{"compound": "La4Pt", "space_group": "I4/m", "method": "DFT-r2SCAN", "lattice constant a [Å]": 9.296, "lattice constant c [Å]": 3.794}